| Formula | Symmetry | System | Method | Remark | Result |
|---|---|---|---|---|---|
| the aqueous cleavage of the Si-H bond of SiH(SiH3)F-H (a cluster model of silicon) by water | - | 3 further explicit waters, in pure water, associative path | r2SCAN-D4/SMD//B3LYP-D4 | this method missed its lab check | Δ‡G at 25 °C (greatest increase from the reactants or any preceding local minimum) 53.1 kJ/mol; log10 of the per-bond transition state theory rate in s⁻¹ at 25 °C in pure H2O 3.5 |
| F/a-HfO2 at 6.7 F atoms nm⁻² | - | surface Hf atom (bonded to 5 O and F, and to F of the adsorbate; 3.2 Å below the adsorbate-free surface's top heavy atom) beside reacted ClF3 (split into ClF2 (on Hf) and F (on Hf)), adsorbed at an areal density of 0.84/nm² | HSE06 ΔSCF on r2SCAN+rVV10 geometries | its lab check passed, but had no case like this; one small patch, and a learned potential made the glass; the surface is metastable, as it has a lower form; its calibration, in a metal, may not carry over; other products may be lower; less sure for a transition metal in a compound | Hf 4f7/2 binding energy (referenced to the vacuum level of the adsorbate-free surface, calibrated to one measured line) 22.51 eV |
| short-circuited TiN(111)/Hf0.5Zr0.5O2(001)/TiN(111) capacitor with a polar Pca2_1 film and Ti-terminated electrodes | - | 8 cation planes thick, ordered alloy, rock-salt TiN strained to fit the film, single domain, polarization counted from cubic fluorite, with Si in place of all the outermost cations at its top interface, polarized toward the top interface, at the interface that the polarization points toward | r2SCAN+rVV10 | not checked against measurements; an interface reacted; the film reconstructed here | interlayer spacing between the last cation layer of the film and the first electrode layer 2.26 Å; rumpling of the electrode's first atomic plane 0.25 Å; electrode Bader charge (half nearest the interface) 8.89 e/nm²; average net Bader charge of the outermost O in the film -1.45 e; furthest extent of the film's oxygen beyond its last cation layer towards the electrode 1.23 Å |
| clean (111) surface of bixbyite Sc2O3 | - | reaction Sc* + H(Me2amd)(g) → Sc(Me2amd)* + H* (on O) (Me2amd = N,N'-dimethylacetamidinate) at a top Sc atom (originally bonded to 5 O), lateral cell area of 1.67 nm² | ωB97M-V//r2SCAN+rVV10 | not checked against measurements; a state may be metastable | reaction energy of ligand uptake -1.89 eV |
| wurtzite GaN | P63mc | As on N's site, neutral | PBEsol (partly with r2SCAN force constants) + T-matrix | not checked against measurements | frequency of the lowest phonon-scattering resonance, sharp or broad, determined from scattering phase shifts 3.3 THz |
| gallium zinc oxide (amorphous, 2 Ga per 1 Zn) | - | O atom (neighbours Ga at 1.84 Å (which has 4 O), Ga at 1.95 Å (3 O), Zn at 2.03 Å (4 O), Zn at 2.38 Å (5 O); 3.26 Å from the defect) at an O vacancy (charge 0; the missing O was bonded to 2 Ga and 1 Zn; nearest metals Ga at 1.5 Å, Ga at 1.5 Å, Zn at 2.3 Å, Ga at 2.9 Å and Ga at 3.3 Å), spectrum broadened by 1 eV, photon energies calibrated using the experimental ZnO peak | LAK with a full core hole on r2SCAN geometries | not checked against measurements; a learned potential made the glass | O K-edge absorption intensity at the top of peak 1 of 2 (as a cross section) 1.03 Mb; O K-edge XAS peak cross-section (peak 2 of 2) 0.82 Mb |
| gallium zinc oxide (amorphous, 5 Ga per 1 Zn) | - | O atom (bonded to 3 Ga at 1.80 to 1.91 Å), quenched structure 3, no defects | r²SCAN | such values missed their lab check; a learned potential made the glass | ¹⁷O quadrupole coupling C_Q (eQV_zz/h) 5.37 MHz; quadrupolar asymmetry 0.59 |
| Ge•(O₂Ge) dangling bond near the Ge(001)/GeO2 boundary in interface model 2 | - | 1.1 Å into the amorphous GeO2 from interface 1, total charge 0, reaction: Ge-H + HF → Ge-F + H2 | r2SCAN+rVV10 | one path at one site in one model; not checked against measurements | initial-state energy EIS referenced to the isolated neutral passivated dangling bond and HF(g) -0.46 eV; transition-state energy ETS referenced to the isolated neutral passivated dangling bond and HF(g) 1.10 eV; EFS relative to isolated neutral passivated site + HF(g) -0.14 eV; E(separated products) − E(separated reactants) -0.61 eV |
| Ru(CH3NC(CH3)NCH2)(Me-amd) adsorbed on Ru(10-15) | - | Me-amd: N,N'-dimethylacetamidinate | rev-vdW-DF2 | - | shortest Ru(adsorbate)–Ru(surface) bond length 2.48 Å; shortest N–Ru bond length between adsorbate and surface 2.10 Å; adsorbate Ru–C bond length 2.07 Å; longest C-N bond length in the adsorbate 1.47 Å; carbon–carbon bond length in the adsorbate 1.50 Å; adsorbate Ru–N bond length 2.19 Å |
| H-saturated Si(100)-2×1 (two H per dimer, one on each Si) | - | band of the antisymmetric C-H stretch of CH2 bonded to C and N (3 modes per cell) at the reacting site after the step Si-H* + Hf(NEt2)4 → Si-Hf(NEt2)3* + HNEt2, lateral cell size 1.2 nm² | GGA-PBEsol | the product may have lower forms | intensity-weighted mean harmonic frequency 2884 cm-1 |
| ordered AlSb0.5As0.5 | P-4m2, #115 | interstitial chromium (Cr(i)), ordered phase of the alloy, optimal growth conditions for incorporation, Cr chemical potential -0.13 eV relative to its elemental reference | r2SCAN+rVV10 with HSE06 band edges | a lower state may be missing; an unsure finite-size correction; not checked against measurements | defect formation energy ΔHD,q (q = +3, EF = EV) 0.96 eV |
| the aqueous cleavage of the Ge-Si bond of Ge(SiH3)(OH)2-SiH3 (a cluster model of SiGe) by water | - | 4 further explicit waters, in pure water, associative path | r2SCAN-D4/SMD//B3LYP-D4 | this method missed its lab check | G(reactant complex) − G(separated reactants) at 25 °C 9.3 kJ/mol; Gibbs free energy of the first intermediate (adduct) relative to the separated reactants at 25 °C 71.3 kJ/mol; Gibbs free energy change ΔG on going from the separated reactants to the second TS (Ge–Si scission) at 25 °C 140.2 kJ/mol; relative Gibbs energy ΔG of INT2 (bond cleaved, incoming group bound to the central atom, 25 °C, separated reactants as zero) 134.3 kJ/mol; relative Gibbs energy of the third transition state (hydrogen transfer, 25 °C, separated reactants = 0) 128.4 kJ/mol; relative Gibbs energy of the post-reaction complex (25 °C, separated reactants as zero) -13.6 kJ/mol |
| Si2CN4 | Aea2, #41 | tantalum substituting for silicon (TaSi), μi = μi(pure element) for every species | HSE | a hybrid suits this metal reservoir poorly; not checked against measurements | midgap formation energy 2.07 eV; thermodynamically stable charge state at EF = E_VBM + Eg/2 1 e; defect formation energy ΔHD,q (q = +1, EF = EV) -0.82 eV; defect formation energy ΔHD,q (q = 0, EF = EV) 2.40 eV; defect formation energy ΔHD,q (q = -1, EF = EV) 6.64 eV; defect formation energy ΔHD,q (q = -2, EF = EV) 11.06 eV |
| β-Si3N4(0001) with F and NH coverages of 6.0 and 6.0 nm⁻² | - | etch step (*N)SiF3 + HF(g) → *NH + SiF4(g) (HF breaking the last Si-N back bond; once the site has reacted with 2 HF), periodic slab with a lateral area of 1.50 nm² | transition-state theory on r2SCAN+rVV10 | this method missed its lab check on barriers | log10 of the elementary-step rate per free surface site in s⁻¹ from the gas at p = 1 Torr and T = 25 °C -10.0; log10 of the elementary-step rate per free surface site in s⁻¹ from the gas at p = 1 Torr and T = 250 °C -4.7; log10 of the elementary-step rate per free surface site in s⁻¹ from the gas at p = 1 Torr and T = 600 °C -1.9; base-10 logarithm of the first-order rate constant in s⁻¹ for reaction of the adsorbed reactant at 25 °C -6.2; base-10 logarithm of the first-order rate constant in s⁻¹ for reaction of the adsorbed reactant at 250 °C 1.3; base-10 logarithm of the first-order rate constant in s⁻¹ for reaction of the adsorbed reactant at 600 °C 5.3 |
| single W adatom on the Si-terminated C11b WSi2(112) surface | - | as-cleaved surface cell kept, top atoms shifted to the lowest minimum found | r²SCAN | this method missed its lab check on pure metals' adatoms; its lowest form is W on Si's site plus Si adatom; a lower path may exist; may depend on the cell's size; uses lower magnetic states in which it wasn't relaxed; this form of the face wouldn't be stable in equilibrium; may not be converged with the cell's size | activation energy for diffusion along [11-1] (formation + migration), stoichiometric crystal at 300 °C 4.10 eV; Ea of diffusion ⊥ [11-1], formation energy included, stoichiometric crystal at 300 °C 4.02 eV |
| amorphous Ga-Zn oxide (Ga:Zn = 1:2) | - | O atom (bonded to 1 Ga and 2 Zn; 3.50 Å from the defect) at an O vacancy holding one H (charge -1; as H on metal; the missing O was bonded to 1 Ga and 3 Zn; nearest metals Zn at 1.7 Å, Ga at 1.9 Å, Zn at 1.9 Å, Zn at 2.0 Å and Zn at 3.5 Å) | LAK on r2SCAN geometries | such values missed their lab check; a learned potential made the glass; it may ionize in a larger cell; metals trap two of the electrons, and in HSE06 such forms are almost never as stable as charge +1 | ¹⁷O quadrupole coupling C_Q (eQV_zz/h) 4.08 MHz |
| the aqueous cleavage of the Si-O bond of SiF3-OSO2OH (a cluster model of SiO2 in sulfuric acid) by HF with H3O⁺ | - | 3 further explicit waters, etchant at 1 mol/L, its parts already together, associative path | r2SCAN-D4/SMD//B3LYP-D4 | this method missed its lab check | ΔG of the adduct intermediate with respect to the separate reactants at 25 °C -30.9 kJ/mol |
| O adsorbed at 14.4 per nm² on H-terminated Ge(111) (one H on each top Ge) | - | reaction O(g) → O(surface), lateral cell area of 1.25 nm² | HSE06//r2SCAN+rVV10 | r2SCAN+rVV10 missed its lab check on metals; a rebuilt layer, which a real surface needn't reach | avg. reaction energy, zero to current coverage -5.12 eV |
| HfC | Fm-3m, #225 | zinc diffusion by exchange with a vacancy, occupying the C lattice site, associated with a missing C atom | RPBE on r2SCAN geometries | not checked against measurements | solute–vacancy binding enthalpy at 0 K (positive when the pair is bound) 0.12 eV |
| gas-phase reaction MoCp2 + cyclo[NHSiH2NHSiH2] → MoH(cyclo[NSiH2NHSiH2])Cp2 | - | second reactant: a molecular model of a silazane ring of two Si; surface modeled: silicon nitride | PW6B95-D3(BJ)//ωB97X-D3(BJ) | not checked against measurements; a structure keeps a stray imaginary mode | ΔH‡(298 K) relative to separated reactants on the singlet surface 21.6 kJ/mol |
| cubic Y2O3 | - | germanium-hydrogen pair (Ge(Y)–H(i)), charge +1, spin 1/2, on the Y site with 6 O at a mean 2.28 Å, about C1 symmetry, nucleus: Ge with 3 O at 1.81 to 1.85 Å, part of the defect and with the most spin | r2SCAN on HSE06 geometries | this charge is never the stable one | nuclear quadrupole coupling constant CQ of ⁷³Ge -20.1 MHz; net unpaired spin inside the atomic Voronoi polyhedron 0.334 electrons |
| reaction Ta((CH3)3CN)(HN(CH3)2)(N(CH3)2)(NH2)* → Ta((CH3)3CN)(N(CH3)2)(NH2)* + HN(CH3)2* on N-terminated ε-TaN(10-11) | - | - | RPBE//rev-vdW-DF2 | - | activation energy (Ea) relative to the adsorbed reactant state 0.41 eV |
| gas-phase reaction Ru(C2H5)Cp(CO)2 + SiCl(OSiH3)3 → Ru(C2H5)Cl(CO)2 + Si(OSiH3)3(cyclo[CHCHCHCHCH]) | - | second reactant: a molecular model of a chloride; surface modeled: silica | ωB97X-D3(BJ) | - | singlet TS entropy relative to isolated reactants (T = 298 K, p = 1 bar) -248.9 J/(mol K); zero-point energy correction to the activation enthalpy from separated reactants (singlet pathway) 4.9 kJ/mol |
| amorphous SiO2 slab bearing 4.1 OH per square nanometer of surface | - | band of the N-C stretch of CH2 bonded to C and N (mixed with the C-C stretch of CH3 bonded to C; 2 modes per cell) at the reacting site after the step O-H* + Hf(NEtMe)4 → O-Hf(NEtMe)3* + HNEtMe, lateral cell size 1.5 nm² | rev-vdW-DF2 | not checked against measurements; one small patch, and a learned potential made the glass; the product may have lower forms | IR intensity per cell from the dynamic dipole normal to the surface 11 km/mol |
| indium zinc oxide (amorphous, 1 In per 5 Zn) | - | O atom (bonded to 1 In and 3 Zn; 2.91 Å from the defect) at an O vacancy holding one H (charge -1; as H on metal; the missing O was bonded to 1 In and 3 Zn; nearest metals Zn at 1.6 Å, Zn at 1.9 Å, In at 2.1 Å, Zn at 2.5 Å and Zn at 3.1 Å) | r²SCAN | not checked against measurements; a learned potential made the glass; it may ionize in a larger cell; metals trap two of the electrons, and in HSE06 such forms are almost never as stable as charge +1; without the cell's charged background, about 0.2 eV higher per unit of positive charge; with the core hole its sign may differ | initial-state oxygen 1s core-electron binding energy minus its mean value in the film without defects -0.28 eV; initial-state O 1s core-level binding energy shift relative to the same atom in the defect-free structure -0.17 eV |
| hydroxylated monoclinic ZrO2(001), with 7.5 bridging OH per nm² | - | band of the bend of OH bonded to two Zr (mixed with the antisymmetric Zr-O stretch of OH bonded to two Zr; the 3rd highest in wavenumber of 4 such; 4 modes per cell), 1.1 nm² cell | r2SCAN+rVV10 | such values missed their lab check in r2SCAN+rVV10; less sure, as it couples to atoms that were held | intensity-weighted mean harmonic frequency 584 cm-1 |
| a-CaMgSi2O6 | - | one He atom, at one cell's bottleneck, in a ring of 2 Ca, 1 Mg, 1 Si and 4 O atoms, centred 1.98 Å from the nearest atom of the undisturbed glass, closest contact He to Ca 2.15 Å | transition-state theory on r2SCAN+rVV10 | not checked against measurements; a learned potential made the glass; uncertain by an order of magnitude or more; a real film may be far more permeable | log_10 of the 25 °C dilute-gas permeability through that cell, expressed in mol s⁻¹ m⁻¹ Pa⁻¹ -25.1; log_10 of the 200 °C dilute-gas permeability through that cell, expressed in mol s⁻¹ m⁻¹ Pa⁻¹ -20.8; log_10 of the 400 °C dilute-gas permeability through that cell, expressed in mol s⁻¹ m⁻¹ Pa⁻¹ -18.6; log_10 of the 900 °C dilute-gas permeability through that cell, expressed in mol s⁻¹ m⁻¹ Pa⁻¹ -16.4 |
| CHC on Ir(100) | - | - | optB88-vdW//rev-vdW-DF2 | the same calculation in rev-vdW-DF2 missed its lab check | formation energy with CH4(g) and H2(g) as reference states 1.74 eV |
| the reaction H2O* → OH* + H* on Rh(111) precovered with 11.9 F per nm² | - | 1.01 nm² cell | rev-vdW-DF2 | this method missed its lab check on clean surfaces' barriers | activation energy (Ea) relative to the adsorbed reactant state 2.52 eV; reverse activation barrier from the separately adsorbed products 0.56 eV; transition-state energy referenced to the vapor-phase reactant 1.02 eV; ΔΔE_TS (covered − clean, each vs. gas phase) 0.60 eV |
| polar o-phase (Pca21) Hf0.5Zr0.5O2 containing uncompensated O vacancies at a site concentration of 1.56% | - | film orientation (111), biaxial strain -2%, one Hf16Zr16O63 SQS, switching path: uniform, via Pbcm, oxygen through the cation planes | GGA-PBEsol | not checked against measurements | ferroelectric switching barrier 124.1 meV per formula unit; total energy change on polarization reversal with the dopant configuration frozen 2.8 meV per formula unit; Psp (half the switching charge along c) 64.1 μC/cm2 |
| wurtzite AlN | P6_3mc, #186 | germanium-sulfur pair (GeAl–SN), charge-state-specific ground-state geometry | HSE | the pair may not be bound; not checked against measurements | formation enthalpy change ΔHf of the defect (q = +2, EF = E_VBM) at -1.5% hydrostatic volumetric strain 264 meV; formation enthalpy change ΔHf of the defect (q = +2, EF = E_VBM) at +1.5% hydrostatic volumetric strain -257 meV; formation energy at -2% (001) biaxial strain relative to the unstrained crystal, charge state +2, Fermi level at the valence band maximum 174 meV; formation energy at +2% (001) biaxial strain relative to the unstrained crystal, charge state +2, Fermi level at the valence band maximum -145 meV; ΔE_form (-1% strain, uniaxial stress ∥ [100], q = +2, EF at VBM, most stable orientation) 18 meV; ΔE_form (+1% strain, uniaxial stress ∥ [100], q = +2, EF at VBM, most stable orientation) -24 meV |
| SrO | Fm-3m, #225 | cleavage along the (110) plane, stepped cut, 5.16 × 7.30 Å cell | PBEsol on rescaled r2SCAN geometries | not checked against measurements | work of cleavage into two relaxed surfaces with the energetically most favourable structure found at the r2SCAN level 1.825 J/m^2 |